First-principles data

HfZrV4 (F-43m, No. 216) by HSE06 hybrid DFT → DOS within ~0.4 eV of E_F 1.567 states/eV per atom
Zr3IrN (Cmcm, No. 63) by HSE03 → DOS within ~0.4 eV of E_F 0.424 states/eV per atom
Sn6Ge5Si (P3m1, No. 156), neutral germanium vacancy (V_{Ge}) (site 2 of 5), 36 atoms/cell by HSE06 hybrid DFT → DOS within ~0.4 eV of E_F 0.171 states/eV per atom
Ag2RhI6 (R-3, No. 148) by rVV10 → DOS within ~0.4 eV of E_F 0.792 states/eV per atom, maximum zone-centre vibrational frequency of the computational cell 184.5 1/cm
Ti3MoCo2Si3 (Amm2, No. 38) by BEEF-vdW → DOS within ~0.4 eV of E_F 0.612 states/eV per atom
La8AsTe4S3 (R-3m, No. 166), neutral lanthanum vacancy (V_{La}) (next to 1 As, 2 S and 3 Te), 32 atoms/cell by HSE06 hybrid DFT → DOS within ~0.4 eV of E_F 0.344 states/eV per atom
V2W (P63/mmc, No. 194) by HSE06 hybrid DFT → DOS within ~0.4 eV of E_F 0.428 states/eV per atom
ScHf4Zn5 (P4/mmm) by DFT (PBEsol) → DOS within ~0.4 eV of E_F 0.590 states/eV per atom
CaAuAl (P4/nmm, No. 129) by DFT (PBEsol) → DOS within ~0.4 eV of E_F 0.463 states/eV per atom
Ti3WO8 (P2) by DFT (PBEsol) → DOS within ~0.4 eV of E_F 0.566 states/eV per atom, spin polarization near the Fermi level 32.55 %, maximum spin magnetic moment on a single atom 0.679 μB, mixing energy relative to WO2 and TiO2 in the Pbcn structure 47.28 meV per atom
Ti2ZnAl3 (P2/m) by vdW-DF3-opt1 → DOS within ~0.4 eV of E_F 0.513 states/eV per atom
ZnRu7Si8 (Fd-3m, No. 227), far configuration by r2SCAN+D3(BJ) → DOS within ~0.4 eV of E_F 0.212 states/eV per atom, pair interaction energy (negative = attractive) -0.120 eV
Al5N2PSb2 (Imm2, No. 44) by OFR2 → DOS within ~0.4 eV of E_F 0.210 states/eV per atom
Nb3S4 (P63/m), C substituting for S (4-fold site), 12.5% C by r2SCAN+SOC → DOS within ~0.4 eV of E_F 0.387 states/eV per atom
Sc2CuSi3 (Fmmm, No. 69) by DFT (PBEsol) → DOS within ~0.4 eV of E_F 0.352 states/eV per atom
Mg14CuAl (P-6m2, No. 187) by DFT-LDA → DOS within ~0.4 eV of E_F 0.301 states/eV per atom
ScNbC2 (P63/mmc) by r2SCAN meta-GGA → DOS within ~0.4 eV of E_F 0.249 states/eV per atom
SnSbAs2 (R3m, No. 160) by r2SCAN+rVV10 → DOS within ~0.4 eV of E_F 0.399 states/eV per atom
CoPtSe4 (P1, No. 1) by SOGGA → DOS within ~0.4 eV of E_F 0.454 states/eV per atom
Co2ZrSi2 (I4/mmm, No. 139), zinc at the cobalt position (Zn_{Co}), 1 out of 10 by vdW-DF2 → DOS within ~0.4 eV of E_F 0.600 states/eV per atom
Hf5Ta2C7 (P-1, No. 2), neutral tantalum-on-hafnium antisite (Ta_{Hf}) (site 2 of 3), 28 atoms/cell by r2SCAN+SOC → DOS within ~0.4 eV of E_F 0.212 states/eV per atom
In3AlN3As (P3m1, No. 156) by HSE06 hybrid DFT → DOS within ~0.4 eV of E_F 0.052 states/eV per atom
RhNiAl2 (P4/mmm, No. 123), platinum at the rhodium position (Pt_{Rh}) (next to 8 Al and 6 Ni), dopant: Pt, 16.7% by TASK → DOS within ~0.4 eV of E_F 0.463 states/eV per atom
Ta3TeSe5 (Cm, No. 8) by HSE06+D3(BJ) → DOS within ~0.4 eV of E_F 0.260 states/eV per atom, mixing energy relative to TaTe2 and TaSe2 in the C2/m structure -0.808 meV per atom